Calculated properties

crystal  system  functional  remark  (-1/-2) charge transition level above the VBM of In0.5Ga0.5As [eV]
As dangling bond (backed by one As, one Ga and one In) with Se in place of the As near the interface of Al2O3 on As-terminated In0.5Ga0.5As(001)  0.9 Å deep in In0.5Ga0.5As, interface 1, top As-terminated In0.5Ga0.5As(001)/Al2O3 interface  TASK  one site in one model; one charge is only metastable; includes a wider rearrangement of the stack; the same calculation in HSE06 missed its lab check  -0.14